a (100)-oriented CuVO2(OH)2 surface (No. 15) was studied in r2SCAN+rVV10, where its work function Φ equals 3.86 eV. Within r2SCAN meta-GGA, a (100)-oriented Ir2CuGa3 surface (No. 5) is found to have a work function Φ of 4.77 eV. a (010)-oriented Ba2IrO4 surface (No. 15) was studied in r2SCAN meta-GGA, where its work function Φ equals 2.35 eV. The (112) surface of SrAgAlGe2 (I-4m2) was studied in r2SCAN meta-GGA, where its work function Φ equals 3.97 eV. a (10-11)-oriented Zr5As3O surface (No. 193) was studied in r2SCAN meta-GGA, where its work function Φ equals 3.48 eV. a (110)-oriented Cs2K surface (No. 136) was studied in r2SCAN meta-GGA, where its work function Φ equals 2.01 eV. Within r2SCAN meta-GGA, a (0001)-oriented EuAl3 surface (No. 194) is found to have a work function Φ of 2.63 eV. Within r2SCAN meta-GGA, a (011)-oriented Ti5NbN4 surface (No. 47) is found to have a work function Φ of 3.40 eV. a (10-17)-oriented Zr2VRe3 surface (No. 166) was studied in r2SCAN meta-GGA, where its work function Φ equals 3.71 eV. a (11-2)-oriented MnAg3Au2 surface (No. 12) was studied in r2SCAN meta-GGA, where its work function Φ equals 4.55 eV. a (021)-oriented Au3Al8 surface (No. 65) was studied in r2SCAN meta-GGA, where its work function Φ equals 4.42 eV. Within r2SCAN meta-GGA, a (11-20)-oriented Tc3Ge surface (No. 194) is found to have a work function Φ of 4.30 eV. Within r2SCAN meta-GGA, a (011)-oriented Cr2VMo2O12 surface (No. 60) is found to have a work function Φ of 6.88 eV. a (101)-oriented NbPtAl surface (No. 63) was studied in r2SCAN meta-GGA, where its work function Φ equals 4.41 eV. Within r2SCAN meta-GGA, a (10-11)-oriented La2SiO surface (No. 166) is found to have a work function Φ of 2.34 eV. a (112)-oriented BaSnAs2 surface (No. 140) was studied in r2SCAN meta-GGA, where its work function Φ equals 3.61 eV.